Relaxed structures from a DFT study of the ligand transfer F* + SiHCl(CH3)2 → Cl* + SiHF(CH3)2, which hands Cl to a top Zn atom (originally bonded to 4 F and 1 O) on fluorinated wurtzite ZnO(10-10), with 11.9 F per nm²

They can include metastable forms and reference structures, such as a clean host or a free molecule. Learned potentials proposed many of the starting structures, and made any amorphous part.

A slab (C2ClF32H7O48SiZn64), relaxed in r2SCAN+rVV10 with the first 72 atoms held:
155
Lattice="12.232 0 0 -5.4269 10.9622 0 0 0 30" pbc="T T F"
F 7.604 2.604 6
F 3.189 5.344 6
F -1.225 8.085 6
F 6.592 10.825 6
F 5.708 0.108 6.566
F 1.293 2.848 6.566
F 9.11 5.589 6.566
F 4.696 8.329 6.566
Zn 0.763 1.065 7.164
Zn 8.58 3.806 7.164
Zn 4.166 6.546 7.164
Zn -0.249 9.287 7.164
Zn 6.806 1.475 7.353
Zn 2.391 4.216 7.353
Zn -2.023 6.957 7.353
Zn 5.794 9.697 7.353
O 2.419 0.333 7.753
O 10.237 3.073 7.753
O 5.822 5.814 7.753
O 1.407 8.554 7.753
F 8.484 0.379 7.923
F 4.069 3.119 7.923
F -0.345 5.86 7.923
F 7.472 8.6 7.923
O 11.643 0.29 8.563
Zn 10.093 1.431 8.645
O 7.228 3.031 8.563
Zn 5.678 4.171 8.645
O 2.813 5.771 8.563
Zn 1.264 6.912 8.645
O -1.601 8.512 8.563
Zn -3.151 9.652 8.645
Zn 3.641 1.34 8.679
Zn -0.774 4.081 8.679
Zn 7.043 6.822 8.679
Zn 2.629 9.562 8.679
F 5.519 0.695 8.988
F 1.105 3.436 8.988
F 8.922 6.176 8.988
F 4.507 8.917 8.988
Zn 12.2 0.006 10.413
Zn 7.785 2.747 10.413
Zn 3.371 5.487 10.413
Zn -1.044 8.228 10.413
O 9.46 1.704 10.505
O 5.045 4.444 10.505
O 0.63 7.185 10.505
O -3.784 9.925 10.505
O 3.331 1.725 10.573
O -1.083 4.466 10.573
O 6.734 7.206 10.573
O 2.319 9.947 10.573
Zn 6.114 0.017 10.766
Zn 1.699 2.757 10.766
Zn -2.716 5.498 10.766
Zn 5.102 8.238 10.766
Zn 9.171 0.023 11.44
Zn 10.832 2.724 11.447
Zn 4.756 2.763 11.44
Zn 0.342 5.504 11.44
Zn 6.417 5.465 11.447
Zn -4.073 8.244 11.44
Zn 2.002 8.205 11.447
Zn -2.412 10.946 11.447
O 0.27 1.677 11.48
O 6.446 1.766 11.519
O 8.087 4.417 11.48
O 2.031 4.507 11.519
O -2.384 7.247 11.519
O 3.673 7.158 11.48
O -0.742 9.898 11.48
O 5.433 9.988 11.519
O 2.49 0.293 13.347
O 8.659 0.391 13.309
Zn 0.799 1.311 13.34
O 10.298 3.037 13.345
O 4.258 3.131 13.317
Zn 8.606 4.063 13.347
O 5.886 5.765 13.348
O -0.153 5.87 13.307
Zn 4.208 6.806 13.344
O 1.47 8.518 13.338
O 7.647 8.612 13.307
Zn -0.212 9.554 13.347
Zn 6.978 1.415 13.379
Zn 2.577 4.15 13.378
Zn -1.829 6.887 13.366
Zn 5.969 9.63 13.377
Zn -0.484 4.112 14.034
Zn 7.313 6.859 14.043
Zn 3.909 1.388 14.075
Zn 2.9 9.6 14.05
O 5.546 0.342 14.217
O 1.139 3.061 14.189
O 8.954 5.828 14.185
O 4.538 8.561 14.215
O 11.679 0.33 14.343
O 7.255 3.078 14.343
O 2.868 5.814 14.336
O -1.569 8.554 14.323
Zn 10 1.365 14.413
Zn 1.191 6.845 14.417
Zn -3.245 9.585 14.412
Zn 5.572 4.112 14.46
F -1.083 4.826 15.804
F 6.714 7.506 15.838
F 2.302 10.24 15.838
F 3.325 2.085 15.855
Zn 1.432 2.687 16.091
Zn 9.261 5.452 16.068
Zn 4.827 8.17 16.107
Zn 0.421 10.934 16.115
Zn 0.088 0.045 16.194
Zn 7.897 2.783 16.195
Zn 3.457 5.53 16.219
Zn -0.933 8.274 16.168
O 9.449 1.637 16.267
O 5.026 4.414 16.322
O 0.628 7.158 16.257
O -3.798 9.853 16.265
F 1.711 4.555 16.658
F 6.282 1.738 16.866
F -2.545 7.215 16.873
F 5.285 9.938 16.885
O 8.094 4.441 17.042
O 0.253 1.689 17.085
O 3.597 7.201 17.07
O -0.76 9.902 17.069
Zn 0.127 5.587 17.418
Zn 9.041 0.09 17.465
Zn 8.005 8.296 17.459
Zn 10.805 2.405 17.642
Zn 4.615 2.858 17.564
Zn 6.438 5.158 17.638
Zn 1.95 7.963 17.64
Zn -2.43 10.595 17.652
F -0.952 4.187 18.227
F 3.584 1.371 18.269
F 6.918 6.937 18.276
F 2.517 9.725 18.28
F 9.884 1.182 18.828
F 5.749 3.812 18.845
F 3.105 3.989 18.764
F -3.428 9.417 18.826
Cl 0.759 6.827 19.25
H 1.029 2.251 19.992
Si 2.99 3.661 20.387
H 0.531 3.901 20.401
H 3.95 2.567 20.634
C 1.245 3.109 20.634
H 4.474 5.53 20.913
H 2.781 6.011 21.129
C 3.496 5.201 21.269
H 1.082 2.8 21.669
H 3.584 5.003 22.34

A slab (C2ClF32H7O48SiZn64), relaxed in r2SCAN+rVV10 with the first 72 atoms held:
155
Lattice="12.232 0 0 -5.4269 10.9622 0 0 0 30" pbc="T T F"
F 7.604 2.604 6
F 3.189 5.344 6
F -1.225 8.085 6
F 6.592 10.825 6
F 5.708 0.108 6.566
F 1.293 2.848 6.566
F 9.11 5.589 6.566
F 4.696 8.329 6.566
Zn 0.763 1.065 7.164
Zn 8.58 3.806 7.164
Zn 4.166 6.546 7.164
Zn -0.249 9.287 7.164
Zn 6.806 1.475 7.353
Zn 2.391 4.216 7.353
Zn -2.023 6.957 7.353
Zn 5.794 9.697 7.353
O 2.419 0.333 7.753
O 10.237 3.073 7.753
O 5.822 5.814 7.753
O 1.407 8.554 7.753
F 8.484 0.379 7.923
F 4.069 3.119 7.923
F -0.345 5.86 7.923
F 7.472 8.6 7.923
O 11.643 0.29 8.563
Zn 10.093 1.431 8.645
O 7.228 3.031 8.563
Zn 5.678 4.171 8.645
O 2.813 5.771 8.563
Zn 1.264 6.912 8.645
O -1.601 8.512 8.563
Zn -3.151 9.652 8.645
Zn 3.641 1.34 8.679
Zn -0.774 4.081 8.679
Zn 7.043 6.822 8.679
Zn 2.629 9.562 8.679
F 5.519 0.695 8.988
F 1.105 3.436 8.988
F 8.922 6.176 8.988
F 4.507 8.917 8.988
Zn 12.2 0.006 10.413
Zn 7.785 2.747 10.413
Zn 3.371 5.487 10.413
Zn -1.044 8.228 10.413
O 9.46 1.704 10.505
O 5.045 4.444 10.505
O 0.63 7.185 10.505
O -3.784 9.925 10.505
O 3.331 1.725 10.573
O -1.083 4.466 10.573
O 6.734 7.206 10.573
O 2.319 9.947 10.573
Zn 6.114 0.017 10.766
Zn 1.699 2.757 10.766
Zn -2.716 5.498 10.766
Zn 5.102 8.238 10.766
Zn 9.171 0.023 11.44
Zn 10.832 2.724 11.447
Zn 4.756 2.763 11.44
Zn 0.342 5.504 11.44
Zn 6.417 5.465 11.447
Zn -4.073 8.244 11.44
Zn 2.002 8.205 11.447
Zn -2.412 10.946 11.447
O 0.27 1.677 11.48
O 6.446 1.766 11.519
O 8.087 4.417 11.48
O 2.031 4.507 11.519
O -2.384 7.247 11.519
O 3.673 7.158 11.48
O -0.742 9.898 11.48
O 5.433 9.988 11.519
O 8.671 0.382 13.309
Zn 0.818 1.329 13.339
O 10.298 3.044 13.339
O 4.242 3.131 13.306
Zn 8.614 4.081 13.349
O 5.893 5.777 13.348
O -0.166 5.877 13.308
Zn 4.2 6.792 13.339
O 1.469 8.513 13.343
O 7.663 8.606 13.323
Zn -0.221 9.538 13.346
O 2.489 0.28 13.351
Zn 6.996 1.401 13.364
Zn 2.567 4.153 13.376
Zn -1.852 6.893 13.383
Zn 5.984 9.63 13.374
Zn 3.915 1.378 14.044
Zn -0.502 4.124 14.049
Zn 2.915 9.588 14.043
Zn 7.309 6.868 14.091
O 5.551 0.341 14.188
O 1.135 3.084 14.212
O 8.948 5.824 14.23
O 4.546 8.543 14.181
O 11.705 0.337 14.317
O 7.245 3.078 14.304
O 2.85 5.811 14.345
Zn 10.026 1.358 14.397
Zn 5.573 4.111 14.415
Zn 1.171 6.849 14.426
O -1.563 8.552 14.354
Zn -3.245 9.583 14.46
F 3.318 2.043 15.833
F -1.074 4.817 15.832
F 2.294 10.234 15.825
F 6.715 7.53 15.89
Zn 1.429 2.7 16.105
Zn 7.886 2.78 16.134
Zn 9.254 5.455 16.133
Zn 4.83 8.181 16.083
Zn 0.423 10.921 16.07
Zn 0.082 0.053 16.191
O 9.443 1.668 16.227
Zn 3.481 5.536 16.201
Zn -0.922 8.258 16.212
O 5.026 4.382 16.273
O 0.643 7.124 16.289
O -3.802 9.873 16.32
F 5.148 10.045 16.618
F 6.279 1.728 16.861
F 1.857 4.475 16.891
F -2.538 7.22 16.879
O 0.215 1.71 17.06
O 8.086 4.386 17.059
O 3.633 7.194 17.065
O -0.742 9.919 17.061
Zn 9.01 0.122 17.412
Zn 4.603 2.809 17.458
Zn 0.175 5.565 17.471
Zn 10.773 2.44 17.61
Zn 6.419 5.083 17.648
Zn 7.998 8.338 17.572
Zn 1.99 7.94 17.667
Zn -2.402 10.629 17.656
F 3.512 1.454 18.271
F -0.948 4.196 18.251
F 7.13 6.761 18.297
F 2.565 9.716 18.278
F 9.826 1.219 18.793
F 5.429 3.905 18.828
F 6.29 9.201 18.775
F -3.18 9.343 18.868
Cl 0.868 6.793 19.293
H 4.855 7.467 19.829
Si 5.741 8.59 20.216
H 3.94 10.27 20.426
H 7.736 7.223 20.704
C 4.793 9.951 21.024
C 7.218 8.053 21.184
H 5.423 10.824 21.206
H -4.308 8.879 21.295
H 4.415 9.6 21.988
H 6.908 7.73 22.181
